{"compound": "B19 VPt", "system": "ε = +1.6% along [010], all other strain components zero", "method": "MGGAC", "density of states within about 0.2 eV of the Fermi energy [states/eV per atom]": 1.046, "Fermi velocity averaged over the Fermi surface [10⁵ m/s]": 3.136}
{"compound": "BaSr3Li3AgAs4", "space_group": "Cm, #8", "method": "DFT-r2SCAN", "hole conductivity effective mass (directional harmonic mean) [mₑ]": 0.294, "Voigt–Reuss–Hill shear modulus [GPa]": 34.07, "E_VRH [GPa]": 81.48, "largest normal-mode wavenumber at the simulation cell's Brillouin-zone center [cm-1]": 412.0, "energy relative to the composition-weighted average of Ba4Li3AgAs4 and Sr4Li3AgAs4 in their Imm2 forms [meV/atom]": 4.408, "ν (Hill average)": 0.196}
{"compound": "NaNiCl3", "space_group": "R-3", "method": "DFT-HSE06", "E_form [eV atom⁻¹]": -1.50}
{"compound": "LaAg2Al2", "space_group": "I4/mmm", "method": "r²SCAN+D3(BJ)+SOC", "density of states within about 0.2 eV of the Fermi energy [states/eV per atom]": 0.553}